{"compound": "AlBe₂NO₂", "space_group": "P3m1, No. 156", "method": "DFT (r2SCAN)", "volume [Å³ per atom]": 7.4}
{"compound": "Al₃CuNi₃Si₅", "space_group": "R3m, No. 160", "method": "DFT (r2SCAN)", "bulk modulus [GPa]": 147}
{"compound": "BiMn₂O₁₂Sr₃Ti₂", "space_group": "Cc, No. 9", "method": "a test of r2SCAN's magnetic order (no splitting calculated)", "remark": "not an altermagnet", "mean altermagnetic splitting in HSE06 [eV]": 0.000}
{"compound": "BaO₄S", "space_group": "I4̄2m, No. 121", "method": "DFT (r2SCAN)", "calculated least direct gap [eV]": 6.49}
{"compound": "Li4Cu5O10", "space_group": "C2/m", "method": "DFT (r2SCAN)", "largest atomic moment [μB]": 0.30, "magnetisation [T]": 0.00, "lead of parallel spins over the best other order [meV per magnetic atom]": -2.1}
{"compound": "GeSi₂Sn", "space_group": "R32, No. 155", "method": "DFT (r2SCAN)", "net moment [μB per atom]": 0.00}
{"compound": "CoGeNi₅Te₂", "space_group": "I4mm, No. 107", "method": "DFT (r2SCAN)", "net moment [μB per atom]": 0.00}
{"compound": "O₄ScTc", "space_group": "I4₁md, No. 109", "method": "a test of r2SCAN's magnetic order (no splitting calculated)", "remark": "not an altermagnet", "mean altermagnetic splitting in HSE06 [eV]": 0.000}
{"compound": "AsS₃Sb", "space_group": "P2₁/c, No. 14", "method": "hybrid DFT (HSE06)", "calculated band gap [eV]": 2.68, "expt.": "AsS3Sb (amorphous): optical gap = 1.87 eV (film, 298 K, indirect allowed Tauc fit, after 532 nm laser illumination, optical transmission)"}
{"compound": "Ca₂CuMo", "space_group": "Pmc2₁, No. 26", "method": "DFT (r2SCAN)", "volume [Å³ per atom]": 27.8}
{"compound": "Mo₂S₅", "space_group": "R3̄m, No. 166", "method": "r2SCAN+rVV10", "energy of formation [eV per atom]": -0.56}
{"compound": "(103)-oriented Cu₃GaTe₄ surface", "space_group": "I4̄2m, No. 121", "method": "r2SCAN+rVV10", "surface energy [J/m²]": 0.59}
{"compound": "Cr2MnGe", "space_group": "I-4m2", "method": "DFT (r2SCAN)", "volume [Å³ per atom]": 13.7}
{"compound": "(0001)-oriented Ni₄Sb₃Te₂ surface", "space_group": "P6₃/mmc, No. 194", "system": "non-spin-polarized", "method": "DFT (r2SCAN)", "surface energy [J/m²]": 0.07}
{"compound": "GaHfN", "space_group": "Cccm", "method": "DFT (r2SCAN)", "net moment [μB per atom]": 0.00}
{"compound": "Ag₂N₂SeTeTh₂", "space_group": "P4mm, No. 99", "method": "DFT (r2SCAN)", "density [g/cm³]": 9.01, "cohesive energy [eV/atom]": 5.39}
{"compound": "Ag₆LaTi", "space_group": "C2/m, No. 12", "method": "DFT (r2SCAN)", "net moment [μB per atom]": 0.00}
{"compound": "Mo₃N₄", "space_group": "P2₁/c, No. 14", "method": "DFT (r2SCAN)", "net moment [μB per atom]": 0.00}
{"compound": "La3Rh4Zn4", "space_group": "Immm", "method": "isotropic Eliashberg theory in r2SCAN", "superconducting temperature by isotropic Eliashberg theory in r2SCAN [K]": 1.4}
{"compound": "Cr₂GeO₅", "space_group": "P4₁, No. 76", "method": "r2SCAN+U", "volume [Å³ per atom]": 10.5}
{"compound": "Sc2S3", "space_group": "Fddd", "method": "r2SCAN+rVV10", "energy of formation [eV per atom]": -2.21, "expt.": "formation enthalpy = -1171.5 kJ/mol (298 K)"}
{"compound": "CaI₄Na₄S", "space_group": "I4/mmm, No. 139", "method": "hybrid DFT (HSE06)", "calculated band gap [eV]": 4.26}
{"compound": "Gd₂Mg₂O₅", "space_group": "P2₁/m, No. 11", "method": "DFT (r2SCAN)", "largest atomic moment [μB]": 6.86, "magnetisation [T]": 0.00, "lead of parallel spins over the best other order [meV per magnetic atom]": -4}
{"compound": "TiV2O5", "space_group": "P-1", "method": "r2SCAN+U", "net moment [μB per atom]": 0.00}